Simulation summary

bare bixbyite In2O3(111), surface In atom (bonded to 4 O, and to 2 F of the adsorbate; 1.0 Å below the adsorbate-free surface's top heavy atom) beside reacted WF6 (split into F5W (on In and O) and F (on In)), coverage 0.56 per nm² by r2SCAN ΔSCF on r2SCAN+rVV10 geometries (remark: its lab check passed, but had no case like this; other products may be lower) => In 3d5/2 chemical shift referenced to the substrate's own In 3d5/2 line 0.43 eV, In 3d5/2 initial-state shift vs. the substrate line 0.21 eV, core-hole screening contribution to the In 3d5/2 BE shift relative to the substrate signal 0.22 eV
bare InP(110), surface In atom (bonded to 3 P, and to O of the adsorbate; 2.6 Å below the adsorbate-free surface's top heavy atom) beside reacted RuO4 (split into O3Ru (on In and P) and O (on In and P)), coverage 0.68 per nm² by PBEsol ΔSCF on r2SCAN+rVV10 geometries (remark: its lab check passed, but had no case like this; other products may be lower) => In 3d5/2 chemical shift referenced to the substrate's own In 3d5/2 line 0.19 eV